[r²SCAN+rVV10] α-cristobalite SiO2(101) surface with 4.9 Si-CH3 groups per nm², etch step (*O)3Si(CH3) + HF(g) + H2O(g) → (*O)2SiF(CH3) + *OH + H2O(g) (HF breaking the Si-O back bond, with H2O as the proton's relay), periodic slab with a lateral area of 1.63 nm²: ΔE_ZPE, adsorbed reactant to TS = 0.03 eV, ΔZPE (separated reactants → TS) = 0.20 eV, ΔE_ZPE (coadsorption of both molecules, before reaction) = 0.17 eV, zero-point contribution to ΔE_rxn from separated reactants to separated products = 0.13 eV
[r²SCAN] hafnon (HfSiO4), defect pair of a phosphorus-for-silicon substitution and a phosphorus-for-silicon substitution, charge 0, atom: P with 4 O at 1.54 to 1.55 Å, part of the defect: ground-state partial charge on phosphorus from Bader analysis = 3.75 e
[r²SCAN with semicore states] a-InGaZnO (In:Ga:Zn = 3:2:1), In atom (bonded to 6 O at 2.11 to 2.42 Å), quenched structure 7, no defects (remark: such values missed their lab check, which had only other elements; a learned potential made the glass): nuclear quadrupole interaction constant C_Q(¹¹⁵In) = -103 MHz
[HISS] a Ga dangling bond (backed by three As) near the interface of HfO2 on GaAs(110), 1.0 Å into the GaAs from interface 2, the lower (110) face of GaAs against HfO2, total charge 0, reaction: Ga• + H2 → Ga-H + H (remark: one path at one site in one model; not checked against measurements): E(separated products) − E(separated reactants) = 1.37 eV
[DD-r²SCAN] Ge, defect pair of antimony on a lattice site and gallium on a lattice site, most favourable atomic arrangement for each defect charge: algebraically smallest eigenvalue of P_ij, the elastic dipole tensor, in the 0 charge state (positive if the crystal expands) = 5.2 eV, intermediate eigenvalue of the elastic dipole tensor in charge state 0 (positive for lattice expansion) = 5.5 eV, highest principal component of the elastic dipole tensor, P_max (charge state 0, positive for expansion of the host) = 5.5 eV
[GGA-PBEsol] hydroxylated monoclinic HfO2(-111), with 2.3 terminal OH and 2.3 bridging OH per nm², band of the antisymmetric C-F stretch of CF bonded to C and two F (the higher in wavenumber of 2 such; one mode per cell) at the reacting site after the step OH* + CF3COOH → O2CCF3* + H2O, 1.3 nm² cell (remark: such values missed their lab check in r2SCAN+rVV10; the product may have lower forms): harm. freq. = 1192 cm^-1
[binary-encounter-Bethe (BEB) theory on G0W0 levels//ωB97X-D3(BJ)] gaseous InH3(NCMe), name: (acetonitrile)trihydridoindium (remark: not checked against measurements): E(σ_max) for electron-impact ionization = 74 eV
[LAK on r²SCAN geometries] amorphous In-Ga-O with In:Ga = 2:1, O atom (bonded to 3 In at 2.00 to 2.19 Å), quenched structure 8, no defects (remark: such values missed their lab check; a learned potential made the glass): ¹⁷O quadrupolar coupling constant C_Q = 4.22 MHz
[r²SCAN] GaN, defect pair of a magnesium-for-gallium substitution and an iron-for-gallium substitution, most favourable atomic arrangement for each defect charge (remark: not checked against measurements): algebraically smallest eigenvalue of P_ij, the elastic dipole tensor, in the 0 charge state (positive if the crystal expands) = -0.4 eV, intermediate eigenvalue of the elastic dipole tensor in charge state 0 (positive for lattice expansion) = 4.1 eV, highest principal component of the elastic dipole tensor, P_max (charge state 0, positive for expansion of the host) = 5.6 eV
[r²SCAN on PBEsol geometries] cubic Al3Sc (space group #221), random substitution of aluminum by antimony, c = 2.9/100 per lattice site, or 4% relative to Al sites only: electronic density of states at the Fermi energy, N(E_F) = 0.34 states/(eV atom)
[transition-state theory on RPBE//r²SCAN+rVV10] non-crystalline Si2N2O with functional groups at areal densities of 1.7 nm⁻² (NH2), 3.4 nm⁻² (OH) and 3.4 nm⁻² (NH), etch step (*NH)2(*O)SiF + HF(g) → (*NH)(*O)SiF2 + *NH2 (HF breaking the Si-N back bond), Si–F = 1.59 Å, Si–O = 1.64 Å and Si–N = 1.69/1.71 Å at the reacting Si before scission of its 1.71 Å bond, 1.18 nm² supercell (remark: r2SCAN+rVV10 missed its lab check on barriers; a higher saddle may lie on the way; its edge-sharing tetrahedra may be unusually reactive; one patch of a glass that a learned potential made; one site of one small amorphous model; the surface is metastable, as it has a lower form): base-10 logarithm of the first-order rate constant in s⁻¹ for reaction of the adsorbed reactant at 25 °C = -8.7, base-10 logarithm of the first-order rate constant in s⁻¹ for reaction of the adsorbed reactant at 250 °C = 0.5, base-10 logarithm of the first-order rate constant in s⁻¹ for reaction of the adsorbed reactant at 600 °C = 5.3
[B3LYP-D4/C-PCM] intermediate 1 for H3O⁺-assisted hydrolytic cleavage of the Si-N bond of Si(NH2)3-NH2 (Si₃N₄ model cluster) in aqueous solution, 1 further explicit water, etchant at 1 mol/L, associative path; at this point: adduct: silicon–nitrogen separation along the bond to the leaving group = 1.957 angstrom, new-bond length d(Si–O) = 2.010 angstrom, angle between the newly formed bond and the leaving-group bond = 178 °
[rev-vdW-DF2] loss of one H atom from adsorbed CH2CHCCH to the surface, forming CHCHCCH* and H*, on Al-terminated NiAl(100): C–H distance in the transition state, breaking bond = 1.80 angstrom, magnitude of the imaginary vibrational wavenumber at the saddle point, slab kept rigid = 877 cm^-1, q_Bader(ads) at the TS = -3.50 e, ZPE correction to E_a,fwd = -0.20 eV
[r²SCAN+rVV10] (0001) face of beta-Si3N4 carrying 6.0 OH and 6.0 NH groups per square nanometer, etch step (*N)2(*NH)Si(OH) + H2O(g) + H2O(g) → (*N)(*NH)Si(OH)2 + *NH + H2O(g) (H2O breaking the Si-N back bond (to *N), with a second H2O as the proton's relay), periodic slab with a lateral area of 1.50 nm² (remark: the surface is metastable, as it has a lower form): newly formed Si–O bond distance in the product state = 1.66 angstrom, newly formed N–H bond distance in the product state = 1.01 angstrom
[r²SCAN] beta-Ga2O3 (space group C2/m), S on O's site next to a vacancy of Ga, on the Ga site with 4 O neighbours at a mean 1.84 Å and the O site with 3 Ga neighbours at a mean 1.87 Å, net spin 1 μB at charge +2 and 0 μB at charge +1, in a metastable form at charge +1 (remark: it has rearranged away from the named sites; one charge is never the lowest (negative U); the same atoms are lower as another defect; this method missed its lab check): (2+/+) double donor level above the valence band = 2.10 eV, (2+/+) double donor level below the conduction band = 0.93 eV
[G0W0@ωB97X-D3(BJ)//ωB97X-D3(BJ)] gaseous SiH2(NMe2), name: (dimethylamido)dihydridosilicon (remark: not checked against measurements): vertical ionization energy from occupied level 1 (counted from the HOMO, degenerate levels as one) = 7.3 eV, vertical ionization energy from occupied level 2 (counted from the HOMO, degenerate levels as one) = 9.2 eV, vertical ionization energy from occupied level 3 (counted from the HOMO, degenerate levels as one) = 10.1 eV, vertical ionization energy from occupied level 4 (counted from the HOMO, degenerate levels as one) = 12.0 eV, vertical ionization energy from occupied level 5 (counted from the HOMO, degenerate levels as one) = 12.4 eV, vertical ionization energy from occupied level 6 (counted from the HOMO, degenerate levels as one) = 12.7 eV